DFT results

When PdSr3La [I4mm] is calculated with WC, the electronic DOS in a window of about ±0.2 eV centered on the Fermi energy is 1.055 states/eV per atom.